DFT results

* O3 adsorbed on the Ir(111) surface precovered with 2.9 × 10^14 PF3/cm², 1.03 nm² cell: rev-vdW-DF2 (remark: this method missed its lab check on clean surfaces; a stray imaginary mode, so a lower structure may lie near; an adsorbed state may be short-lived; it may split as it lands) adsorption energy, with more negative values meaning stronger binding -2.67 eV, adsorption energy relative to that on the clean surface (positive = destabilized) 0.01 eV
* octafluorocyclobutane adsorbed on hydroxylated wurtzite ZnO(0001), with 5.6 bridging OH per nm², coverage 0.92 per nm², intact: rev-vdW-DF2//r2SCAN+rVV10 (remark: not checked against measurements; the slab has an unscreened polarization field) Ead (negative values indicate attraction to the surface) -0.32 eV